Compound  Symmetry  Method  Average electron effective mass [m_0]
Ag1 Ca2 La1 Te4  P2/m  r2SCAN+rVV10  0.45
Cu1 H3 Mg1  Ama2  r²SCAN  0.41
Ba1 F5 W1  C2/c  r2SCAN+U  0.61
C16H19ClFN  P-1  r2SCAN+rVV10  5.20
Al2 Mg1 O4  R3m  r²SCAN  0.40
La2SiO5  C2/c  r²SCAN  1.30
I1 Li1 Se1 Sr1  R-3m  r2SCAN+rVV10  0.60
Cl2 Cu2 Fe1 O1  Cmc21  r2SCAN+U  0.53
Br5 Ge1 Mn1 Rb1  C2/c  r2SCAN+U+rVV10  1.30
Dy1 Li1 O2  Pnma  r²SCAN  1.00
Br6 K1 U1  C2/m  r2SCAN+rVV10  11.00
FrPtAtO6  P312  r²SCAN  2.90
ZnCr2F12  P-1  r2SCAN+U+rVV10  12.00
Cd2MnPuO6  R-3  r2SCAN+U  2.00
Br4 Na1 Pa1  C2/m  r2SCAN+rVV10  8.80
Bi1 Ga1 O3  R-3  r2SCAN+rVV10  1.10
Bi2 Br2 Mg1 Mn1 S4  C2/m  r²SCAN  0.50
Cl1 F2 Rb1 Tl2  P21/m  r2SCAN+rVV10  0.85
Ag3Sc(PO4)2  C2/m  r²SCAN  0.63
H6 I2 Mg1 N2  C2/m  r2SCAN+rVV10  0.32
C10H12N2  P21/c  r2SCAN+rVV10  1.60
As1 Ge1 P1  P21  r2SCAN+rVV10  0.28
Br8 K1 Na1 Tl2  I-4  r2SCAN+rVV10  0.47
Bi1 In1 Se5 Sn2  Cmc21  r2SCAN+rVV10  0.34